{"formula": "NbW₆Mo", "sg": "P4/mmm", "xc": "r2SCAN meta-GGA", "elastic stiffness constant C11 [GPa]": 476, "elastic stiffness constant C12 [GPa]": 222, "elastic stiffness constant C13 [GPa]": 186, "elastic stiffness constant C33 [GPa]": 511, "elastic stiffness constant C44 [GPa]": 128, "elastic stiffness constant C66 [GPa]": 166}
{"formula": "Sr2MgGe2O7", "sg": "P-421m", "xc": "r2SCAN meta-GGA", "elastic stiffness constant C11 [GPa]": 139, "elastic stiffness constant C12 [GPa]": 65.2, "elastic stiffness constant C13 [GPa]": 52.0, "elastic stiffness constant C33 [GPa]": 139, "elastic stiffness constant C44 [GPa]": 32.8, "elastic stiffness constant C66 [GPa]": 50.0}